Computed values

Calculations on a Zn atom (neighbours O at 1.85, 1.93, 2.02 and 2.07 Å; nearest metal Ga at 2.93 Å) in amorphous InGaZnO4 (defect-free, quenched sample 4) with LAK ΔSCF on r2SCAN geometries (remark: not checked against measurements; a learned potential made the glass) yield a ΔBE(Zn 2p) relative to the Zn mean in the defect-free film of -0.16 eV.